Calculated properties

[HSE06 hybrid DFT] Bi3SbO7 in P-1, substitutional W impurity at the Sb site, 1a (0, 0, 0): (+1/0) charge transition level above the VBM = 2.63 eV, (+1/0) charge transition level below the CBM = 0.90 eV, (0/−1) charge transition level above the VBM = 3.04 eV, (0/−1) charge transition level below the CBM = 0.49 eV